First-principles data

At the WC level, Ba₃ZrTi₂O₉ (P4/mmm) (-1.2% equibiaxial strain in (001)) shows a theoretical smallest direct gap of 1.962 eV.
At the DFT-PBE level, Ba₂ZrTiO₆ (P4/mmm) ((110)-plane biaxial strain: +3%, cell clamped out of plane) shows an average nearest-neighbor distance of 2.242 angstrom, a shortest Ba–X distance (X in the first shell) of 2.954 angstrom and a d_max from Ba to its first coordination shell of 3.011 angstrom.
According to PET-MAD-S 1.6 (machine-learned potential), TaNb5N6 (Cm) (remark: without LO-TO splitting) has a highest optical phonon frequency at Γ of 676 cm-1.
At the DFT (LDA) level, RbKH₄N₂ (Pm) shows a m_h* (harmonic average over directions) of 1.417 m_0.
At the r²SCAN+rVV10 level, WTi₃S₃Se₅ (Pm) (remark: doubtful: it includes the strain energy of another functional's geometry) shows an E_f of -1.09 eV per atom.
At the PBE+D3(BJ) level, Ta₃Nb₃Br₁₆ (Cm) shows an E_f of -1.12 eV per atom.
At the DFT-PBEsol level, hcp lanthanum metal (+0.8% equibiaxial strain in (0001)) shows a lattice parameter a of 3.696 angstrom, a c of 5.900 angstrom, a mass per unit volume of 6.611 g/cm³, an average nearest-neighbor distance of 3.641 angstrom, a shortest La–X distance (X in the first shell) of 3.641 angstrom and a d_max from La to its first coordination shell of 3.696 angstrom. In the lab, unstrained La (hcp, P63/mmc) shows a density of 6.17 g/cm³.
According to DFT (r2SCAN), HfZr₂TiN₄ (C2/m) (+1% [001] uniaxial strain) has an average volume per atom of 11.4 Å³ per atom.